At the revPBE level, MgPtAgGa (F-43m) (at 2 GPa) shows a DOS near E$_F$ (about ±0.2 eV) of 0.305 states/eV per atom and an average band velocity magnitude at E$_F$ of 10.62 10⁵ m/s. At the Vashishta (force field) level, indium phosphide (+1.5% isotropic strain within the (001) plane) shows a lowest optical-branch frequency at the BZ center (negative for an imaginary mode) of 308.7 1/cm. At the r2SCAN+SOC level, Pt$_2$GeSi (Pmn2$_1$, #31) (under biaxial strain of +2% in the (010) plane, other dimensions fixed) shows a DOS at the Fermi level of 0.235 states/eV per atom. According to SevenNet-l3i5 (machine-learned potential), SnAsO3 (Fm-3m) (remark: without LO-TO splitting) has a highest optical phonon frequency at Γ of 643 1/cm. According to DFT (r2SCAN), WVN$_2$ (Pmm2, #25) has a ΔH$_f$ of -0.84 eV per atom. At the DFT (PBEsol) level, AgAu2N (P4/mmm) (-1% biaxial strain in the (001) plane) shows an E(ε) − E(0) of 3.662 meV atom⁻¹ and a ⟨σ$_∥$⟩ (tension positive) of -3.037 GPa. According to HSE06@PBE, HfSiO4 (P2) has a calculated minimum vertical band gap of 6.441 eV. At the DFT (r2SCAN) level, CrSeO3F (P21/c) shows a total magnetic moment per atom of 0.50 μB/atom.